DFT results

At the DFT-PBE level, FeBC (space group P63mc, no. 186) (-0.5% biaxial strain parallel to (11-20)) shows a strain normal to the (11-20) plane of 0.124 %.

At the DFT-PBEsol level, AgYO2 (silver yttrium oxide) (space group P63/mmc, no. 194) (-0.5% biaxial strain parallel to (11-20)) shows a strain normal to the (11-20) plane of 0.419 %.

At the DFT-PBE level, Ti2Nb3N5 (titanium niobium nitride) (space group R-3m, no. 166) (-0.5% biaxial strain parallel to (11-20)) shows a strain normal to the (11-20) plane of 0.401 %.

According to DFT (r2SCAN), LaLuAl2O6 (lanthanum lutetium aluminum oxide) (space group P-3m1, no. 164) (+2.25% biaxial strain parallel to (11-20)) has a strain normal to the (11-20) plane of -2.694 %.

According to DFT-PBE, ordered Ge0.625Sn0.375 (space group P3m1, no. 156) (-3% biaxial strain parallel to (11-20)) has a strain normal to the (11-20) plane of 2.008 %.

At the DFT-PBEsol level, ordered Cd0.5Zn0.5S (space group P3m1, no. 156) (+3% biaxial strain parallel to (11-20)) shows a strain normal to the (11-20) plane of -2.735 %.

According to DFT-PBE, CrMoN2 (chromium molybdenum nitride) (space group P-3m1, no. 164) (-1.5% biaxial strain parallel to (11-20)) (remark: doubtful) has a strain normal to the (11-20) plane of 1.100 %.

At the DFT-PBE level, manganese diboride (space group P6/mmm, no. 191) (-2.4% biaxial strain parallel to (11-20)) (remark: not the ground state) shows a strain normal to the (11-20) plane of 1.168 %.

At the DFT-PBE level, β-quartz silicon(IV) oxide (-0.8% biaxial strain parallel to (11-20)) shows a strain normal to the (11-20) plane of 0.813 %.

At the DFT-PBEsol level, Nb5Si3 (space group P63/mcm) (-3% biaxial strain in the (11-20) plane) shows a strain normal to the (11-20) plane of 2.482 %.

At the DFT-PBE level, Zn3S2Se (space group P3m1, no. 156) (+1.2% biaxial strain parallel to (11-20)) shows a strain normal to the (11-20) plane of -0.813 %.

At the DFT-PBE level, ordered In0.25Al0.75P (space group P3m1, no. 156) (+3% biaxial strain parallel to (11-20)) shows a strain normal to the (11-20) plane of -1.705 %.

According to DFT-PBEsol, intermetallic AuNiPdSn (space group P3m1, no. 156) (-1.2% biaxial strain parallel to (11-20)) has a strain normal to the (11-20) plane of 1.970 %.

At the PBE+D3(BJ) level, ordered In0.75Ga0.25Se (space group P3m1, no. 156) (-1% biaxial strain parallel to (11-20)) shows a strain normal to the (11-20) plane of 0.528 %.

According to DFT-PBEsol, Al2PAs (space group P3m1) (-1.5% biaxial strain in the (11-20) plane) has a strain normal to the (11-20) plane of 1.122 %.

At the DFT-PBEsol level, ordered Ge0.25Si0.75 (space group P-6m2, no. 187) (-0.75% biaxial strain parallel to (11-20)) shows a strain normal to the (11-20) plane of 0.382 %.